{"compound": "bare monoclinic HfO2(-111)", "system": "ligand transfer O* + MoF6 → O-MoF5* + F*, which hands F to a top Hf atom (originally bonded to 6 O), 1.31 nm² cell", "method": "r2SCAN+rVV10", "remark": "not checked against measurements; a halogen has also taken the site of a surface O", "reaction energy (from the separated reactants to the product, at the best site found) [eV]": -3.80}
{"compound": "the reaction HCN* → CN* + H* on Ir(100)", "method": "r2SCAN+rVV10//rev-vdW-DF2", "remark": "the same calculation in rev-vdW-DF2 missed its lab check", "activation barrier from the adsorbed reactant [eV]": 0.65, "energy of the transition state relative to the gas-phase reactant [eV]": -1.87}
{"compound": "a-CaMgSi2O6", "system": "reaction Mg-O + NH3 → Mg-NH2 + H-O of one molecule with one Mg-O bond, one representative 1.96 Å Mg–O bond, attacked Mg bonded to 4 O, leaving O bonded to 1 Si, 1 Mg and 1 Ca at 104° and 127° to the bond", "method": "rev-vdW-DF2 on r2SCAN+rVV10 geometries", "remark": "the same calculation in r2SCAN+rVV10 missed its lab check on reaction energies; a learned potential made the glass; other bonds change too; the search is unsure in glasses with a metal; the attacked bond doesn't fully break", "reaction energy (from the free gas and the empty glass, negative if favourable) [eV]": 1.59}
{"compound": "amorphous oxide with a metal composition of In:Ga:Zn = 1:3:2", "system": "Zn atom (bonded to 3 O; 3.31 Å from the defect) at an O vacancy holding one H (charge +1; as H on metal; the missing O was bonded to 2 In, 1 Ga and 1 Zn; nearest metals In at 2.0 Å, Zn at 2.1 Å, In at 2.4 Å, Ga at 3.0 Å and Ga at 3.3 Å)", "method": "HSE06 on r2SCAN geometries", "remark": "such values missed their lab check; a learned potential made the glass", "quadrupole coupling C_Q of ⁶⁷Zn [MHz]": 48.1}
{"compound": "OsAl", "space_group": "Pm-3m, cubic", "system": "Ti on the Al site, chemical-potential range limited by precipitation of the pure elements or by vacancies forming spontaneously, without other compounds as competing phases", "method": "RPBE on r2SCAN geometries", "remark": "not checked against measurements", "solution energy (Os-rich, Ti from bulk Ti) [eV]": -1.58, "solution energy (Al-rich, Ti from bulk Ti) [eV]": -0.85}
{"compound": "reaction Ru(CH2CHCH2)2(cod)* + O* → Ru(CH2CHCH2)2* + cyclo[CH(O)CH2CH2CHCHCH2CH2CH]* on Ru(0001) precovered with 7.5 O per nm²", "system": "1.59 nm² cell, cod: 1,5-cyclooctadiene", "method": "harmonic transition-state theory on RPBE//rev-vdW-DF2", "remark": "only an estimate, as no saddle converged; may be too fast, as any rise to the separated fragments isn't counted", "log10 of the forward rate constant in s⁻¹ (200 °C, per site at unit coverages)": -26.9, "log10 of the forward rate constant in s⁻¹ (300 °C, per site at unit coverages)": -19.6, "log10 of the forward rate constant in s⁻¹ (400 °C, per site at unit coverages)": -14.5}
{"compound": "reaction Rh(MeCp)(chd)* → Rh(MeCp)* + chd* on Rh(111) precovered with 7.6 CO per nm²", "system": "1.57 nm² cell, chd: 1,3-cyclohexadiene", "method": "rev-vdW-DF2", "remark": "the barrier may be too high, as the path starts above the reactants' lowest state", "Rh-C distance in the transition state (breaking bond) [Å]": 2.36, "magnitude of the transition state's imaginary frequency (rigid slab) [cm-1]": 30, "net Bader charge on the adsorbate in the transition state [e]": 1.04, "zero-point correction to the forward barrier [eV]": -0.06}
{"compound": "second intermediate species formed when an aqueous HF2⁻ ion breaks the hafnium–oxygen bond of the HfO2 model compound HfF3-OHf(OH)3", "system": "3 further explicit waters, etchant at 1 mol/L, a path on which the metal first binds the new group; at this point: with the bond whole and a new group other than water on the metal", "method": "ωB97M-V/SMD//B3LYP-D4", "Hf-O Wiberg bond order (bond to the leaving group)": 0.46, "intrinsic atomic orbital charge on the central Hf [e]": 1.87, "intrinsic atomic orbital charge on the leaving O [e]": -0.83}
{"compound": "amorphous In-Ga-Zn oxide (In:Ga:Zn = 2:1:3)", "system": "Ga atom (bonded to 5 O; 2.66 Å from the defect) at an O vacancy with one H 3.6 Å away (charge -1; as H on metal; the missing O was bonded to 1 In, 2 Ga and 1 Zn; the metals nearest to the vacant site are Ga at 1.3 Å, In at 1.7 Å, Zn at 2.7 Å, Ga at 3.1 Å and Zn at 3.3 Å)", "method": "r2SCAN", "remark": "not checked against measurements; a learned potential made the glass; metals trap two of the electrons, and in HSE06 such forms are almost never as stable as charge +1; without the cell's charged background, about 0.2 eV higher per unit of positive charge; with the core hole its sign may differ", "initial-state Ga 1s binding-energy shift (relative to its element's mean in the defect-free film) [eV]": -0.30, "initial-state Ga 1s binding-energy shift (relative to the same atom without the defect) [eV]": -0.21}
{"compound": "initially bare TiN(100), then modified (N replaced by O: 2.8 per nm²)", "system": "recoil ejection of TiO2 from the surface, kick along the outward normal to the group TiO2 as a whole with ligands that it shared with its neighbours, which has 3 Ti-N and 8 O-Ti bonds to the surface and whose Ti lies 0.22 Å below the highest atom, 0.71 nm² cell at 0 K, one trajectory after a recoil of 16.18 eV", "method": "r2SCAN molecular dynamics", "largest displacement in the slab (as the TiO2 comes clear) [Å]": 0.20}
{"compound": "RuAl", "space_group": "Pm-3m, cubic", "system": "interstitial O paired with Mn substituting for Al, CsCl-type structure, 108-site supercell, separation 1.95 Å, no shared host neighbours, O with 1 Al neighbours", "method": "r2SCAN", "remark": "not checked against measurements; the lone Mn would take another site where the host is poor in Ru", "binding energy (positive if they attract) [eV]": -0.450}
{"compound": "cubic Dy2O3", "system": "Cl interstitial defect", "method": "DD-RSH-CAM", "remark": "a lower state may be missing; the carriers may be the host's own; a charge may not be stable; the host's gap may be too wide; this method missed its lab check; 4f levels left out", "transition level above valence band (+2/+1) [eV]": 1.48, "transition level below conduction band (+2/+1) [eV]": 5.24}